First-principles data

When orthorhombic Zr6AlGaN2 (Amm2) is calculated with DFT (LDA) (remark: doubtful: it includes the strain energy of another functional's geometry), the formation energy referenced to the Cmcm phases of Zr3AlN and Zr3GaN is 0.273 meV per atom.